Simulation summary

Formula  Space group  System  Theory  Unit-cell parameter a [Å]  Density [g cm⁻³]  Average nearest-neighbor distance ⟨d_NN⟩ [Å]  Shortest I–neighbor distance in the first coordination shell [Å]  Maximum distance from I to its first-shell neighbors [Å]  Change in cell volume [%]  lab value
rocksalt RbI  Fm-3m  4 GPa  PBEsol  6.805  4.476  3.403  3.403  3.403  -18.97  RbI (Fm-3m) at ambient pressure: density = 3.48 g/cm³; RbI (NaCl structure, Fm-3m) at ambient pressure: a = 7.325 Å (x-ray diffraction)